DFT results

DFT-r2SCAN run on Li17O7P (space group I4mm, #107) finished: density = 1.93 g/cm³, energy above competing phases = 174 meV/atom, cohesive energy = 3.62 eV/atom